Computed values

formula	space group	theory	result
La2N2S	C2/c	DFT-r2SCAN	average QTAIM charge of La 1.83 e; average QTAIM charge of N -1.13 e; average QTAIM charge of S -1.39 e
Ca4NTe2	I4/mmm	r2SCAN+rVV10	heat of formation -1.44 eV per atom